Simulation summary

1. La2Te2S (R-3m, rhombohedral), under biaxial strain of +3% in the (0001) plane, other dimensions fixed: HSE06+D3 CBM effective mass 0.68 m₀
2. C4H8N10O8 (P-1, triclinic): HSE06+D3(BJ) (remark: doubtful) CBM effective mass 4.06 m₀